amorphous oxide with a metal composition of In:Ga:Zn = 4:1:1, In atom (neighbours O at 2.07, 2.13, 2.15, 2.16, 2.24 and 2.37 Å; nearest metal Zn at 2.94 Å; 2.81 Å from the defect) at interstitial H (charge +1; as a hydroxyl; nearest metals In at 2.5 Å, In at 2.6 Å, In at 2.8 Å, Ga at 3.1 Å and In at 3.1 Å)
functional: LAK on r2SCAN geometries
remark: such values missed their lab check, which had only other elements; a learned potential made the glass
¹¹⁵In C_Q: 233 MHz
EFG tensor asymmetry: 0.75

amorphous form of In2O3, In atom (bonded to 5 O at 2.08 to 2.23 Å) (the higher in coupling of 2 such), defect-free, melt-quenched sample 2
functional: r2SCAN with semicore states
remark: such values missed their lab check, which had only other elements; a learned potential made the glass
¹¹⁵In C_Q: -151 MHz

reduced-density amorphous InGaZnO4 (ρ = 5.53 g cm⁻³), In atom (bonded to 6 O at 2.05 to 2.42 Å), defect-free, melt-quenched sample 5
functional: r²SCAN
remark: such values missed their lab check, which had only other elements; a learned potential made the glass
¹¹⁵In C_Q: 171 MHz
EFG tensor asymmetry: 0.82

amorphous oxide with a metal composition of In:Ga:Zn = 5:1:3, In atom (bonded to 6 O; 3.86 Å from the defect) at an O vacancy holding one H (charge -1; as H on metal; the missing O was bonded to 2 In, 1 Ga and 1 Zn; nearest metals In at 1.8 Å, In at 1.9 Å, In at 2.7 Å, In at 3.3 Å and Ga at 3.6 Å)
functional: HSE06 on r2SCAN geometries
remark: such values missed their lab check, which had only other elements; a learned potential made the glass; it may ionize in a larger cell; metals trap two of the electrons, and in HSE06 such forms are almost never as stable as charge +1
¹¹⁵In C_Q: 233 MHz

amorphous In-Zn mixed oxide with a molar In-to-Zn ratio of 5:1, In atom (bonded to 7 O; to 6 O without the defect; 3.97 Å from the defect) at an O vacancy holding two H (charge +2; as one H on metal and a hydroxyl; the missing O was bonded to 3 In; nearest metals In at 2.1 Å, In at 2.1 Å, In at 2.3 Å, In at 3.4 Å and In at 3.6 Å)
functional: HSE06 on r2SCAN geometries
remark: such values missed their lab check, which had only other elements; a learned potential made the glass; includes a lasting rearrangement of the glass
¹¹⁵In C_Q: 121 MHz

amorphous In-Ga mixed oxide with a molar In-to-Ga ratio of 1:1, In atom (with a share of the trapped electrons; neighbours O at 2.06, 2.12, 2.12 and 2.42 Å; nearest metal In at 3.03 Å; 1.76 Å from the defect) at an O vacancy (charge 0; the missing O was bonded to 3 In; nearest metals In at 1.8 Å, In at 2.0 Å, In at 2.0 Å, Ga at 3.2 Å and In at 3.6 Å)
functional: HSE06 on r2SCAN geometries
remark: such values missed their lab check, which had only other elements; a learned potential made the glass
¹¹⁵In C_Q: 293 MHz
EFG tensor asymmetry: 0.37

amorphous oxide with a metal composition of In:Ga:Zn = 3:1:2, In atom (bonded to 5 O at 2.02 to 2.24 Å), defect-free, melt-quenched sample 4
functional: r2SCAN with semicore states
remark: such values missed their lab check, which had only other elements; a learned potential made the glass
¹¹⁵In C_Q: -106 MHz

amorphous In-Ga mixed oxide with a molar In-to-Ga ratio of 3:1, In atom (neighbours O at 2.05, 2.11, 2.12, 2.20, 2.23 and 2.27 Å; nearest metal Ga at 2.85 Å; 2.73 Å from the defect) at interstitial H (charge +1; as a hydroxyl; nearest metals In at 2.5 Å, In at 2.7 Å, In at 2.7 Å, In at 2.9 Å and In at 3.0 Å)
functional: HSE06 on r2SCAN geometries
remark: such values missed their lab check, which had only other elements; a learned potential made the glass; includes a lasting rearrangement of the glass
¹¹⁵In C_Q: -256 MHz
EFG tensor asymmetry: 0.70

amorphous In-Ga-Zn oxide (In:Ga:Zn = 2:2:1), In atom (bonded to 6 O at 2.12 to 2.63 Å), defect-free, quenched sample 6
functional: HSE06 on r2SCAN geometries
remark: such values missed their lab check, which had only other elements; a learned potential made the glass; the sign means little, as η is near 1
¹¹⁵In C_Q: 217 MHz

amorphous oxide with a metal composition of In:Ga:Zn = 10:1:1, In atom (bonded to 5 O; to 6 O without the defect; 2.53 Å from the defect) at interstitial H (charge -1; as a hydroxyl; nearest metals In at 2.5 Å, In at 2.8 Å, In at 2.8 Å, Ga at 2.8 Å and Zn at 2.9 Å)
functional: LAK on r2SCAN geometries
remark: such values missed their lab check, which had only other elements; a learned potential made the glass; it may ionize in a larger cell; metals trap two of the electrons, and in HSE06 such forms are almost never as stable as charge +1; includes a lasting rearrangement of the glass; the sign means little, as η is near 1
¹¹⁵In C_Q: -273 MHz

amorphous oxide with a metal composition of In:Ga:Zn = 4:2:3, In atom (bonded to 6 O; 2.90 Å from the defect) at an O vacancy holding two H (charge +2; as one H on metal and a hydroxyl; the missing O was bonded to 2 In and 2 Ga; nearest metals Ga at 1.8 Å, Ga at 2.2 Å, In at 2.4 Å, In at 2.5 Å and Zn at 3.5 Å)
functional: LAK on r2SCAN geometries
remark: such values missed their lab check, which had only other elements; a learned potential made the glass; the sign means little, as η is near 1
¹¹⁵In C_Q: -180 MHz

amorphous oxide with a metal composition of In:Ga:Zn = 3:1:1, In atom (neighbours O at 2.04, 2.22, 2.23, 2.32 and 2.43 Å; H at 1.80 Å; nearest metal Ga at 2.93 Å; 1.8 Å from the defect) at an O vacancy holding one H (charge +1; as H on metal; the missing O was bonded to 2 In and 1 Zn; nearest metals In at 1.8 Å, Zn at 1.9 Å, In at 2.1 Å, In at 3.3 Å and Zn at 3.4 Å)
functional: LAK on r2SCAN geometries
remark: such values missed their lab check, which had only other elements; a learned potential made the glass; includes a lasting rearrangement of the glass
¹¹⁵In C_Q: -360 MHz
EFG tensor asymmetry: 0.50